tetragonal TaMo2B2 (P4/mbm) was studied in DFT (r2SCAN), where its unit-cell edge length a equals 6.091 angstrom and its cell length c equals 3.172 angstrom. Within r2SCAN+rVV10, tetragonal (P42/nmc) Hf0.5Zr0.5O2 doped with 3.12 at.% C (cation basis) (fully relaxed, single Zr16Hf15CO64 SQS) (remark: this method missed its lab check; the tetragonal cell is distorted, and is tetragonal only on average) is found to have a mean static relative permittivity at constant strain of 34.3, a lowest eigenvalue of the clamped static dielectric tensor of 20.2, a median principal value of the static relative permittivity tensor, constant strain of 37.6 and a largest principal static relative permittivity ε^S of 45.0. Within r2SCAN ΔSCF on r2SCAN+rVV10 geometries, a surface O atom (bonded to S of the adsorbate; accepting an H bond from O; 0.9 Å above the adsorbate-free surface's top heavy atom) beside reacted SOCl2 (split into ClO2S (with O from the slab, on Hf) and Cl (on Hf)) on amorphous HfO2 with 6.7 OH per nm² (coverage 0.84 per nm²) (remark: its lab check passed, but had no case like this; one small patch, and a learned potential made the glass; other products may be lower) is found to have an O 1s binding energy (referenced to the vacuum level of the adsorbate-free surface, calibrated to one measured line) of 536.37 eV, an O 1s binding energy shift relative to the substrate peak of 2.02 eV, an initial-state contribution to the O 1s core-level shift relative to the substrate peak of 1.21 eV and an O 1s XPS shift due to final-state effects, measured from the substrate's own peak of 0.81 eV. The reaction [CH3O3S]* + Hf(NMe2)4 → NMe2* + [CH3O3S]Hf(NMe2)3* (Hf(NMe2)4 = tetrakis(dimethylamido)hafnium) at a full inhibitor layer of methanesulfonic acid (bound by MeSO3H → CH3SO3* + ½ H2; 6.1 per nm²), less one molecule per cell, on bare W(110) slab (A = 1.48 nm² per cell) was studied in r2SCAN+rVV10 (remark: an unconfirmed saddle), where its length of the reacting Hf–O bond in the transition-state structure equals 3.72 angstrom, its length of the reacting Hf–N bond in the transition-state structure equals 2.82 angstrom, its length of the reacting N–W bond in the transition-state structure equals 3.50 angstrom and its length of the reacting O–W bond in the transition-state structure equals 2.20 angstrom. Within r2SCAN molecular dynamics, the recoil ejection of Ge(SH) from the surface of Ge(100)-(2×1), with one SH and one H on each dimer, and every SH on the same side of the row (6.926 eV center-of-mass recoil of Ge(SH) along the outward normal, with its Ge atom 2.38 Å below the highest atom and 3 Ge-Ge bonds to the substrate, cell area 1.28 nm², T = 0 K, one trajectory) is found to have a maximum substrate atom displacement at the moment of Ge(SH) escape of 1.56 angstrom. the Σ3 (77-5)/(-1 -1 11) [1-10] asymmetric tilt grain boundary in iridium, fcc phase was studied in DFT (r2SCAN) (remark: this method missed its lab check), where its excess energy of the grain boundary per unit area equals 1.48 J m-2 and its excess volume per unit interface area equals 0.25 angstrom. Within ωB97M-V//ωB97X-D3(BJ), gaseous CrCl3 (name: chromium trichloride) (remark: not checked against measurements) is found to have an electron affinity at the fixed neutral geometry of 3.11 eV, an adiabatic electron affinity of 3.85 eV and an anion VDE of 4.50 eV. Within harmonic transition-state theory on r2SCAN+rVV10//rev-vdW-DF2, C–H bond cleavage in chemisorbed CH, leaving C and H adatoms on Co(0001) (remark: the same calculation in rev-vdW-DF2 missed its lab check on barriers) is found to have a log₁₀ of the forward rate constant kf (s⁻¹) at 200 °C of 1.3, a log₁₀ of the forward rate constant kf (s⁻¹) at 300 °C of 3.4, a log₁₀ of the forward rate constant kf (s⁻¹) at 400 °C of 4.9 and a log10(k_rev/s⁻¹) at 300 °C, per site at unit coverages of 6.4. A neutral Mg atom on Ga's site in pristine GaN(10-10) surface with +3.0% strain applied in the surface plane (A = 1.40 nm² per surface cell) was studied in r2SCAN+rVV10 (remark: a carrier lies partly on the slab's underside), where its avg. Mg-host bond length (top atomic layer) equals 2.02 angstrom, its mean Mg–host bond length with Mg one atomic layer below the topmost layer equals 2.05 angstrom, its d_mean of the Mg–host bonds, Mg in the 3rd atomic layer equals 2.09 angstrom and its mean length of the Mg atom's bonds to the host (in the fourth atomic layer) equals 2.08 Å. Within hybrid DFT (HSE06), near-interface oxygen vacancy in a-Al2O3/a-InGa3Zn2O8 (2.6 Å into the amorphous InGa3Zn2O8 from interface 1, total charge 0, reaction: the O vacancy + H2 → 2 H on its cations) (remark: one path at one site in one model; not checked against measurements) is found to have an energy of the initial state with respect to the neutral site plus free H2 of 0.44 eV, a transition-state energy relative to the isolated neutral site and gas-phase H2 of 1.54 eV and a final-state energy relative to the isolated neutral site and gas-phase H2 of 0.26 eV. Within scalar-relativistic r2SCAN, an isolated system of one neutral zinc atom and one neutral gallium atom (lowest state found, positive when the dipole vector (− to +) points toward Ga) is found to have a μ(R = 0.6 Å) of 0.41 D, a μ(R = 0.7 Å) of 0.03 D, a μ(R = 0.8 Å) of -0.18 D, a μ(R = 0.9 Å) of 0.25 D, a μ(R = 1 Å) of 0.13 D and a μ(R = 1.1 Å) of 0.09 D. The reaction O-[C6H15Si]* + MoCl5 → O-MoCl4* + [C6H15Si]Cl at a full inhibitor layer of butyl(dimethylamino)dimethylsilane (bound by SiMe2(nBu)(NMe2) + H* → SiC6H15* + C2H7N; 2.7 per nm²), less one molecule per cell, on a-Al2O3 with an OH site density of 7.2 sites/nm² (surface cell area 1.11 nm², p = 10 Pa) was studied in transition-state theory on r2SCAN+rVV10 (remark: not checked against measurements; from a constrained structure, not a true saddle; one patch of a glass that a learned potential made; the reference layer relaxed to a lower form; the slab has a lower form; the true top may be higher; with estimated vibrations), where its log10 of the net turnover frequency in s⁻¹ at 250 °C, neglecting competing reactions equals -6.1, its log10 of the net turnover frequency in s⁻¹ at 400 °C, neglecting competing reactions equals -5.1 and its log10 of the net turnover frequency in s⁻¹ at 550 °C, neglecting competing reactions equals -4.4.